compound & symmetry & system & functional & remark & result \\
\hline
gaseous BOBr & - & name: bromooxoboron & ωB97M-V//ωB97X-D3(BJ) & - & B(2s) character of the attached electron's orbital at the anion's equilibrium geometry 37 %; Br(4p) character of the attached electron's orbital at the anion's equilibrium geometry 25 %; B(2p) character of the attached electron's orbital at the anion's equilibrium geometry 18 %; O(2p) character of the attached electron's orbital at the anion's equilibrium geometry 11 %; fraction of the excess-electron orbital not spanned by the occupied free-atom shells at the anion equilibrium geometry 8 %; r.m.s. radius of the attached electron's orbital in the geometry-optimised anion 1.9 angstrom \\
Ru(PhEt)(chd) adsorbed on Ru(0001) precovered with 5.0 O per nm² & - & 1.59 nm² cell, PhEt: ethylbenzene, chd: 1,3-cyclohexadiene & optB88-vdW//rev-vdW-DF2 & the same calculation in rev-vdW-DF2 missed its lab check on clean surfaces & energy of adsorption (negative = exothermic) -1.76 eV; adsorption energy difference from the bare surface (positive if weaker) 0.09 eV \\
ZnInGaO$_{4}$ (indium gallium zinc oxide) & R3m & point defect Sb$_{Ga}$, ordered host, 1×10²⁰ defects per cm³ in charge state 0 & r²SCAN + T-matrix and Boltzmann transport & this method missed its lab check; the real, disordered material conducts heat much less well; rough, as an atom is too loosely held to be harmonic & mean phonon-defect scattering rate at 0.5 THz (force-constant perturbation only) 0.41 ns⁻¹; mean phonon-defect scattering rate at 1 THz (force-constant perturbation only) 170 ns⁻¹; mean phonon-defect scattering rate at 1.5 THz (force-constant perturbation only) 29 ns⁻¹; mean phonon-defect scattering rate at 2 THz (force-constant perturbation only) 36 ns⁻¹; mean phonon-defect scattering rate at 3 THz (force-constant perturbation only) 57 ns⁻¹; mean phonon-defect scattering rate at 4 THz (force-constant perturbation only) 50 ns⁻¹ \\
a-SiO$_{2}$ (4.1 OH/nm²) & - & reaction [C2H3O2]* + HfI4 → I* + [C2H3O2]HfI3 at a full inhibitor layer of acetic acid (bound by AcOH + OH* → C2H3O2* + H2O; 3.4 per nm²), less one molecule per cell,, 1.45 nm² supercell & rev-vdW-DF2//r²SCAN+rVV10 & not checked against measurements; one patch of a glass that a learned potential made; the slab has a lower form & energy of the transition state with respect to the separated reactants 0.50 eV; activation barrier relative to the adsorbed state 1.61 eV; overall reaction energy, separated reactants to separated products 0.25 eV \\
ferroelectric orthorhombic hafnium oxide & - & point defect Ta$_{Hf}$, overall spin moment 1 μB when the defect charge is -4, 0 μB when it is -5 & DD-r²SCAN & an unsure charge correction & mass-weighted lattice relaxation ΔQ between the -4 and -5 charge states 2.58 amu^½ Å; max. atomic displacement, -4/-5 0.13 angstrom \\
gaseous ReOCl & - & name: chlorooxorhenium & ωB97X-D3(BJ) & - & ZPE correction 0.103 eV \\
wurtzite ZnO doped with Ti (4.17% of cation sites), charge-compensated by cation vacancies (4.17% of cation sites) & - & zero stress, one Zn$_{44}$Ti$_{2}$O$_{48}$ special quasirandom structure (SQS) & DFT-HSE06 & this method missed its lab check & computed band gap (counting any defect levels) 2.45 eV \\
amorphous InGaZnO_x (In/Ga/Zn molar ratio 5/1/3) & - & O atom (bonded to 4 In at 2.15 to 2.22 Å) (the highest in coupling of 3 such), pristine, quenched model 1 & r²SCAN with semicore states & such values missed their lab check; a learned potential made the glass & oxygen-17 quadrupolar coupling C_Q 2.62 MHz \\
monoclinic zirconia & P2$_{1}$/c & C$_{O}$-F$_{O}$, q = -1, 4-fold and 3-fold coordinated O sites, host O–Zr bond lengths 2.15–2.27 Å and 2.05–2.16 Å, respectively & DFT-r2SCAN & such values missed their lab check, which had only other elements & zirconium 3d initial-state core-level shift (CLS) in binding energy with respect to the pristine crystal, for the one atom with the lower value among 2 inequivalent types 1.8 Å from the center of the defect -0.78 eV; initial-state Zr 3d core-level binding energy shift relative to the pristine crystal for an atom 1.8 Å from the defect center (higher value of 2 inequivalent site types at that distance) -0.66 eV; Zr 3d XPS binding energy shift from the pristine host (initial-state approximation, one atom 2.8 Å away from the defect center) -0.74 eV; Zr 3d XPS binding energy shift from the pristine host (initial-state approximation, one atom 3.1 Å away from the defect center) -0.79 eV; Zr 3d XPS binding energy shift from the pristine host (initial-state approximation, one atom 3.3 Å away from the defect center) -0.03 eV \\
(110) surface of molybdenum with a 2×1 superstructure of oxygen in threefold hollows at half-monolayer coverage & - & C atom (bonded to H, O and 2 C) of intact adsorbed iPrOH, at a coverage of 0.89/nm² & r²SCAN on r²SCAN+rVV10 geometries & - & atoms-in-molecules (AIM) charge on C in the ground state 0.40 e; Bader charge of C with the core hole (hole charge included) -0.67 e; number of electrons gained by the adsorbate on core-hole formation from Bader analysis, which overestimates the charge transfer 0.39 \\
the gas-phase dissociation TaO(OMe)2⁻ → TaO(OMe)⁻ + OCH3 & - & - & ωB97M-V//ωB97X-D3(BJ) & not checked against measurements & energy change on dissociation at 0 K 4.89 eV \\
(0001)-oriented α-Al$_{2}$O$_{3}$ with its surface hydroxylated to 15.3 bridging OH per nm² & - & Br atom (bonded to Zr; accepting 2 H bonds from O; one of 4 alike) of intact adsorbed ZrBr4, at a coverage of 0.73/nm² & PBEsol ΔSCF on r²SCAN+rVV10 geometries & its lab check passed, but had no case like this & binding energy E$_{b}$ of the bromine 3d5/2 level with respect to the vacuum level of the surface without adsorbates (calibrated to one measured line) 72.47 eV \\
Si(111), with one H on each top Si atom & - & etch step (*Si)SiH2F → *SiF + SiH2(g) (SiH2 leaving), 1.15 nm² cell & r²SCAN+rVV10 & this method missed its lab check on barriers; a structure isn't fully relaxed; the products lie above the transition state; the saddle covers only part of the step & effective activation energy E$_{a}$,eff (largest uphill climb from any state to a later one, desorption included) 3.08 eV \\
β-Si$_{3}$N$_{4}$(0001) with NH$_{2}$ and NH coverages of 6.0 and 6.0 nm⁻² & - & band of the antisymmetric Mo-F stretch of F bonded to Mo (mixed with the motion of the slab's own bonds; the higher in wavenumber of 2 such; 2 modes per cell) at the reacting site after the step N-MoF5* + NH3 → N-MoF4(NH2)* + HF (earlier: MoF6 binds at N-H and loses F as HF; one surface proton had also moved), cell area 1.5 nm² & DFT-PBEsol & not checked against measurements; the product may have lower forms; less sure, as it couples to atoms that were held; rough, from few k-points & sum of the two in-plane components of the infrared intensity per cell 200 km/mol \\
Al$_{3}$Ta (tantalum trialuminide) & I4/mmm & V_Al–V_Ta complex, D0₂₂ phase & RPBE + transition-state theory with r²SCAN vibrations & the same calculation in r2SCAN missed its lab check on diffusion in compounds; a lower path may exist & log10 D$_{defect}$ (cm²/s) at 300 °C, in-plane (⊥ c) -21.4 \\